First-principles data

Calculations on a H–C defect pair (H_i–C_O) in ordered Hf0.5Zr0.5O2 [Pc, No. 7] (polar orthorhombic phase, Hf and Zr in alternate (001) planes, charge +3, on the O site with 2 Zr at 2.04 to 2.16 Å and 1 Hf at 2.13 Å, atom: Zr with 6 O at 2.01 to 2.28 Å, 1 H at 2.42 Å and 1 C at 2.54 Å, 2.3 Å from the defect) with HSE06 ΔSCF on r²SCAN geometries (remark: such values missed their lab check, which had only other elements) yield a Zr 3d core-level binding energy shift from the defect-free crystal of 0.92 eV. Calculations on a Zr atom (bonded to 5 O at 2.05 to 2.42 Å; 2.4 Å from the defect's centre; 2.0 Å into the amorphous ZrO2 from the interface) at an O vacancy (charge +1; spin moment 1 μB; 3.1 Å into the amorphous ZrO2 from the interface) in a stack of amorphous ZrO2 film on amorphous Al2O3 with r²SCAN ΔSCF on HSE06 geometries (remark: atoms' shifts narrowly missed their lab check; one small model of the interface; the mean of any spin-split line; includes a wider rearrangement of the stack) yield a ΔE_B(Zr 3d) relative to the same atom in the defect-free system of -0.78 eV. Calculations on a vacancy–Cl defect pair (V_O–Cl_O) in monoclinic ZrO2 (charge +3, on the O site with 3 Zr at 2.05 to 2.16 Å, atom: Zr with 5 O at 2.00 to 2.18 Å and 1 Cl at 2.51 Å, 2.4 Å from the defect) with r²SCAN ΔSCF (remark: such values missed their lab check, which had only other elements) yield a Zr 3d core-level binding energy shift from the defect-free crystal of 0.72 eV, an initial-state component of the zirconium 3d XPS chemical shift, referenced to the defect-free host of 0.74 eV and a final-state contribution to the Zr 3d core-level shift relative to the perfect crystal of -0.02 eV. With HSE06 ΔSCF, we obtain for a Zr atom (bonded to 6 O at 2.04 to 2.25 Å; 2.3 Å from the defect's centre; 1.0 Å into the orthorhombic Hf0.5Zr0.5O2 from the interface) at an O vacancy (charge -1; spin moment 1 μB; 0.3 Å into the orthorhombic Hf0.5Zr0.5O2 from the interface) in a stack of orthorhombic-phase (100) Hf0.5Zr0.5O2 on top of a-SiO2 (remark: atoms' shifts narrowly missed their lab check; one small model of the interface; the alloy is an ordered stand-in; the mean of any spin-split line; includes a move of the unpaired electrons, which photoemission may not show) a core-level Zr 3d binding-energy shift (relative to the mean line inside the orthorhombic Hf0.5Zr0.5O2 without the defect) of -1.87 eV.